Computed values

Crystal, Symmetry, Case, Functional, Net magnetic moment [μB per atom]
MnFe₂Co₂Ni₇ intermetallic, "Amm2, orthorhombic", (001) in-plane biaxial strain of -3.6%, PBEsol, 1.27